Formula, Case, Method, Remark, d_min(N–C) [angstrom], Maximum N–C bond length [angstrom], Height above the topmost non-hydrogen atom of the adsorbate-free surface [angstrom]
amorphous SiO2 with 4.1 Si-CH3 per nm², "N atom (in a molecule with no bond to the surface; bonded to 2 C) of intact adsorbed 1,2,4-triazole, coverage 0.69 per nm²", r²SCAN+rVV10, "one small patch, and a learned potential made the glass", 1.32, 1.36, -1.5